Simulation summary

a-InGaZnO4 obtained at a quenching rate of 270 K ps⁻¹, O atom (of a hydroxyl; neighbours Zn at 1.86 Å (which has 3 O), Zn at 1.96 Å (5 O); H at 0.983 Å; 0.98 Å from the defect) at interstitial H (charge +1; as a hydroxyl; nearest metals Zn at 2.3 Å, Zn at 2.4 Å, Ga at 2.5 Å, Ga at 2.8 Å and In at 3.2 Å)
functional: LAK on r²SCAN geometries
remark: such values missed their lab check; a learned potential made the glass
quadrupole coupling C_Q of ¹⁷O: 6.10 MHz
field-gradient asymmetry η: 0.45